Calculated properties

Within HSE06 on r²SCAN+rVV10 geometries, a rock-salt MgO supercell with 6 of its 16 Mg atoms replaced by Be (lowest-energy configuration found, zero stress) (remark: not checked against measurements; the rock-salt cell is probably only metastable; the rock-salt cell is far from its ideal form) is found to have an E − [0.625 E(rs-MgO) + 0.375 E(wz-BeO)] of 303.8 meV per formula unit.